First-principles data

We ran r2SCAN+rVV10 on an atomically thin sheet of PbHgTe2 (two monolayers in the same orientation, tellurium above tellurium) (remark: doubtful) and found that its valence band maximum below the vacuum level is 5.31 eV.

We ran DFT (LDA) on a sheet of WSSe (two layers, turned 180°, S over Se) (remark: doubtful) and found that its valence band maximum below the vacuum level is 4.68 eV.

When a sheet of WSe2 (two layers, turned 180°, Se over a hollow) is calculated with DFT-r2SCAN, the valence band maximum below the vacuum level is 5.26 eV.

When a sheet of PtSe2 is calculated with PBE+D3(BJ), the valence band maximum below the vacuum level is 5.64 eV.

We ran DFT-PBEsol on an atomically thin sheet of SnO2 and found that its valence band maximum below the vacuum level is 8.43 eV.

We ran DFT-r2SCAN on an atomically thin sheet of ZrSSe (two monolayers in the same orientation, selenium above selenium) (remark: doubtful) and found that its valence band maximum below the vacuum level is 5.97 eV.

When an atomically thin sheet of MoTe2 (two monolayers in the same orientation, tellurium above tellurium) is calculated with DFT (LDA), the valence band maximum below the vacuum level is 5.13 eV.

We ran optB88-vdW on a sheet of WSeTe (two layers, turned 180°, Te over W) (remark: doubtful) and found that its valence band maximum below the vacuum level is 5.57 eV.